Computed values

alpha-cristobalite O₂Si was studied in BKS (force field), where its ΔE (vs. C2/c phase) equals 103.8 meV/atom.